crystal; symmetry; system; theory; remark; result
Na3LuCl6; R-3; neutral Lu-on-Na antisite (site 1 of 2), 30-atom cell, from the pure elements; HSE06; doubtful: it includes the strain energy of another functional's geometry; E_f 3.99 eV
cubic Rb2NaAsF6; Fm-3m; neutral arsenic vacancy, supercell of 40 atoms; LDA; -; "total spin magnetic moment of the cell 1 Bohr magnetons; maximum atom-resolved spin moment 0.419 Bohr magnetons"
Zn5S2SeTe2; I-4m2; (100) surface, 8.1 Å film; HSE06; -; ionisation energy 5.68 eV
orthorhombic Ta4Ga2N; Pbam; neutral tantalum vacancy (15-fold site), supercell of 28 atoms; PBEsol; -; electronic density of states near the Fermi level (within about 0.4 eV) 0.450 states/eV per atom
orthorhombic Ga4AlAsSb4; Imm2; neutral antisite arsenic on the gallium sublattice (site 2 of 4), supercell of 50 atoms; HISS+SOC; -; "computed max. energy gap near EF 0.539 eV; computed E_LUMO − E_HOMO 0.539 eV"
O3-NaTiS2; -; (11-20) facet, t_film = 10.4 Å; HSE06; -; electronic density of states near the Fermi level (within about 0.2 eV) 0.173 states/eV per atom
orthorhombic V2Se5; Pmmn; -; LDA; doubtful: it includes the strain energy of another functional's geometry; E_f -0.24 eV per atom
tetragonal MoNi3Ga2; P4/mmm; -; MACE-MPA-0 (machine-learned potential); -; cell volume per atom 12.6 Å^3/atom
cubic HgSnBi2; Fm-3m; (110) facet, t_film = 13.5 Å; PBEsol; -; γ_surf 0.29 J/m²
orthorhombic Mg2Zn3S5; Imm2; (100) facet, t_film = 7.7 Å; HISS; -; ionisation energy 7.32 eV
YPdBC; P4/nmm; -; BEEF-vdW; doubtful: it includes the strain energy of another functional's geometry; E_f -0.55 eV per atom
AuSnAs; -; (11-20) film, about 8 Å thick (on the ordered crystal's own axes); PBEsol; -; computed bandgap energy 0.00 eV